{"formula": "B at the fcc Cu Σ19(331)[1-10] symmetric tilt grain boundary", "case": "one solute atom per 1.11 nm²", "xc": "r²SCAN", "remark": "not checked against measurements", "interstitial-solute surface segregation energy, bulk Cu reference, as-cleaved solute position (negative for favorable segregation) [eV]": -0.70}